Calculated properties

[r2SCAN, on the structure from HSE06, of the electrons alone, at long wavelengths] Lu4Li3Na3O9 [P21/m, monoclinic]: r2SCAN refractive index = 1.832, birefringence calculated with r²SCAN = 0.188
[r2SCAN, on the structure from HSE06, of the electrons alone, at long wavelengths] TiZn3Ge2N6 [Pna21, orthorhombic]: r2SCAN refractive index = 2.459, birefringence calculated with r²SCAN = 0.042